vdW-DF2 gives Bi1 Ga1 Sr4 (No. 15) a density of states within about 0.4 eV of the Fermi level of 0.638 states/eV per atom.
SevenNet-l3i5 (machine-learned potential) predicts that CrN (I4/m) has a formation energy of -0.47 eV per atom. In experiments on CrN (Fm-3m), the formation enthalpy is -123.1 kJ/mol (298 K).